Calculated properties

AM05 run on orthorhombic HfSnO₄ (Cmmm), (100) plane strained biaxially by -0.8% finished: calculated band gap = 2.01 eV